r2SCAN gives La6CN2F3 [C2/m] an imaginary part of the interband dielectric function at 3 eV of 3.2 and an imaginary part of the interband dielectric function at 5 eV of 5.9.
r2SCAN predicts that Hf2Pd9Sb [P4/mmm] has an imaginary part of the interband dielectric function at 3 eV of 19 and an imaginary part of the interband dielectric function at 5 eV of 8.0.